Calculated properties

Compound; Space group; Case; Functional; Remark; Result
Ba6IrO; P-31m, trigonal; -; DFT-r2SCAN; -; "average DOS within approximately ±0.2 eV of the Fermi level 0.814 states/eV per atom; modulus of rigidity (Hill average) 4.49 GPa; Young's modulus E in the Hill approximation 12.02 GPa; elastic constant C11 19.89 GPa; elastic constant C12 6.23 GPa; elastic constant C13 4.88 GPa"
Ta5Nb2; I4/mmm; -4.5% biaxial strain in the (001) plane; rMS-RPBEl; doubtful: the average over energy may be far from the value at the Fermi level itself, and can even change the other way; average DOS within approximately ±0.2 eV of the Fermi level 1.334 states/eV per atom
Cd4HgSeTe4; I4mm; -; DFT-PBEsol; -; average DOS within approximately ±0.2 eV of the Fermi level 0.419 states/eV per atom
Ti2NbAl5; I4/mmm, tetragonal; +6.75% shear strain between [100] and [001]; r2SCAN+rVV10; -; average DOS within approximately ±0.2 eV of the Fermi level 0.578 states/eV per atom
SbTeSe3; P21/m, monoclinic; at 1.5 GPa; DFT-r2SCAN; doubtful: the cell's symmetry or starting geometry may have kept it from a lower structure; average DOS within approximately ±0.2 eV of the Fermi level 0.363 states/eV per atom
CoIn8; P-62m, hexagonal; -1.5% biaxial strain in the (0001) plane; DFT-r2SCAN; -; "average DOS within approximately ±0.2 eV of the Fermi level 0.463 states/eV per atom; avg. in-plane stress (+ = tension) -1.243 GPa"
Zr2IrPt3Si4; P-4m2, tetragonal; -; r2SCAN+rVV10; -; average DOS within approximately ±0.2 eV of the Fermi level 0.162 states/eV per atom
CaLaGa4; F-43m, cubic; -; DFT-HSE06; -; average DOS within approximately ±0.2 eV of the Fermi level 0.481 states/eV per atom
TiTa2Al2; P4/mbm, tetragonal; on the lattice of TiMo2Al2; DFT-r2SCAN; -; "average DOS within approximately ±0.2 eV of the Fermi level 0.569 states/eV per atom; modulus of rigidity (Hill average) 133.2 GPa; Young's modulus E in the Hill approximation 332.7 GPa; elastic constant C11 385.2 GPa; elastic constant C12 106.5 GPa; elastic constant C13 174.8 GPa"
tin(II) telluride; Pm-3m, cubic; at 2 GPa; DFT-r2SCAN; -; "average DOS within approximately ±0.2 eV of the Fermi level 0.638 states/eV per atom; average band velocity magnitude at EF 8.080 10⁵ m/s"
PdCo2PtGe2; P3m1; -; PBEsol+SOC; -; average DOS within approximately ±0.2 eV of the Fermi level 0.771 states/eV per atom
FePSe4; C2/m, monoclinic; -; r2SCAN+rVV10; -; "average DOS within approximately ±0.2 eV of the Fermi level 0.081 states/eV per atom; spin polarisation near the Fermi level -18.00 %; highest spin moment of any atom 1.257 Bohr magnetons"
ZrPt6Ag; P4/mmm, tetragonal; -1.2% biaxial strain in the (001) plane; MS-PBEl; -; "average DOS within approximately ±0.2 eV of the Fermi level 0.798 states/eV per atom; strain energy 4.228 meV atom⁻¹; avg. in-plane stress (+ = tension) -3.861 GPa"
Pt7Ge; Fm-3m; +1% uniaxial strain along [110]; DFT-PBEsol; -; "average DOS within approximately ±0.2 eV of the Fermi level 1.075 states/eV per atom; strain energy 0.542 meV atom⁻¹; σ (uniaxial, tension positive) 1.367 GPa"
Cd6Cu; R-3, rhombohedral; -; DFT (LDA); -; average DOS within approximately ±0.2 eV of the Fermi level 0.295 states/eV per atom
SiSe2; P63/mmc; -; HISS; doubtful; average DOS within approximately ±0.2 eV of the Fermi level 0.307 states/eV per atom
Ti2InAl; P4/mmm, tetragonal; +1.6% biaxial strain in the (100) plane; r2SCAN+SOC; -; "average DOS within approximately ±0.2 eV of the Fermi level 0.749 states/eV per atom; average band velocity magnitude at EF 3.383 10⁵ m/s; strain energy 6.569 meV atom⁻¹; avg. in-plane stress (+ = tension) 3.592 GPa"
YCo2Si2; I4/mmm, tetragonal; -; DFT-HSE06; -; average DOS within approximately ±0.2 eV of the Fermi level 0.222 states/eV per atom
Ag4InSnSb2; P-4m2; -; rMS-RPBEl; -; average DOS within approximately ±0.2 eV of the Fermi level 0.353 states/eV per atom
Ta3VCo2; Fmm2; +1.5% uniaxial strain along [001], other dimensions held; optPBE-vdW; -; "average DOS within approximately ±0.2 eV of the Fermi level 0.980 states/eV per atom; strain energy 3.202 meV atom⁻¹; σ (uniaxial, tension positive) 4.542 GPa"
ZrNiSi3; Cmmm, orthorhombic; at 3 GPa; DFT-PBEsol; -; average DOS within approximately ±0.2 eV of the Fermi level 0.210 states/eV per atom
MgPd5Al4; P4/mmm, tetragonal; -; DFT-r2SCAN; -; average DOS within approximately ±0.2 eV of the Fermi level 0.323 states/eV per atom
bcc tungsten; -; -1.5% uniaxial strain along [111]; DFT-r2SCAN; -; "average DOS within approximately ±0.2 eV of the Fermi level 0.389 states/eV per atom; average band velocity magnitude at EF 8.485 10⁵ m/s; strain energy 5.459 meV atom⁻¹; σ (uniaxial, tension positive) -7.161 GPa"
La4Ru4AlGa; C2, monoclinic; -2.4% biaxial strain in the (100) plane; r2SCAN+SOC; -; average DOS within approximately ±0.2 eV of the Fermi level 0.522 states/eV per atom
Zr3Pd5; P4/mmm, tetragonal; +2.25% uniaxial strain along [110]; TPSS; -; average DOS within approximately ±0.2 eV of the Fermi level 0.551 states/eV per atom
CrRu2Ir6; C2/m, monoclinic; -; HSEsol; -; average DOS within approximately ±0.2 eV of the Fermi level 0.656 states/eV per atom
ScHf3C2O2; P3m1, trigonal; -; WC; -; average DOS within approximately ±0.2 eV of the Fermi level 0.292 states/eV per atom
B2 IrAl; Pm-3m; at 16 GPa; vdW-DF-cx; -; "average DOS within approximately ±0.2 eV of the Fermi level 0.258 states/eV per atom; average band velocity magnitude at EF 4.642 10⁵ m/s"
YP; Cmcm; -; DFT-HSE06; -; average DOS within approximately ±0.2 eV of the Fermi level 0.034 states/eV per atom
A15 Zr3Au; -; -; DFT (LDA); -; average DOS within approximately ±0.2 eV of the Fermi level 1.118 states/eV per atom
TaCo; Pm-3m, cubic; -3% biaxial strain in the (001) plane; r2SCAN+SOC; not the ground state; "average DOS within approximately ±0.2 eV of the Fermi level 0.468 states/eV per atom; highest spin moment of any atom 1.630 Bohr magnetons; largest absolute orbital contribution to an atom's magnetic moment 0.086 Bohr magnetons"
gamma-TiCu; P4/nmm, tetragonal; +1.5% shear strain between [001] and [100]; DFT-r2SCAN; -; "average DOS within approximately ±0.2 eV of the Fermi level 0.581 states/eV per atom; average band velocity magnitude at EF 3.863 10⁵ m/s; strain energy 0.848 meV atom⁻¹; σ_shear 1.307 GPa"